DFT results

Fm$\bar{3}$m Pt(100) contact on P4/nmm PrSF(001), coincidence cell 2 by r2SCAN+rVV10 with HSE06 band edges (remark: this method failed a lab check: a barrier's change between two metals on one substrate; 4f levels left out) => n-type SBH 0.0851 eV, p-type SBH 1.99 eV
interface of Cd$_{0.625}$Zn$_{0.375}$Se with Zn$_{0.375}$Cd$_{0.1875}$Mg$_{0.4375}$S$_{0.375}$Se$_{0.625}$, (001) orientation, at the in-plane lattice constant of InP by HSE06 with spin–orbit coupling => ΔE$_{c}$ (Zn0.375Cd0.1875Mg0.4375S0.375Se0.625 relative to Cd0.625Zn0.375Se) 0.611 eV, ΔE$_{v}$ (Cd0.625Zn0.375Se relative to Zn0.375Cd0.1875Mg0.4375S0.375Se0.625) 0.447 eV, calculated E$_{g}$(Cd0.625Zn0.375Se) 1.62 eV, calculated E$_{g}$(Zn$_{0.375}$Cd$_{0.1875}$Mg$_{0.4375}$S$_{0.375}$Se$_{0.625}$) 2.68 eV
I4$_{1}$/amd TaBO$_{4}$(110) on an I$\bar{4}$2d AgGaSe$_{2}$(110) substrate by r2SCAN+rVV10 => work of separation 0.579 J/m², shortest interatomic distance across the interface 1.88 Å, dipole potential step across the interface 0.497 eV
1L antimonene in contact with Ti(10$\bar{1}$1) by r2SCAN+rVV10 with HSE06 band edges (remark: the sheet didn't stay whole; this method failed a lab check: a barrier's change between two contacts, against spectra) => n-type SBH 1.04 eV, p-type SBH 0.425 eV